Q: What does HSE06 give for a (010)-oriented surface of FeF2 (space group Pbcn, #60) (11.5 Å thick) (remark: not the ground state)?
A: The magnetic moment is 1.33 μB per atom.

Task: estimate the PBEsol result for a (110) film of SrLaAgIn (about 8 Å thick, with Ga for the outermost In).
Answer: mean distance to the nearest neighbour 3.175 Å, height between the outermost atoms 5.864 Å and distance from a replaced site to the nearest atom of the rest of the film 3.159 Å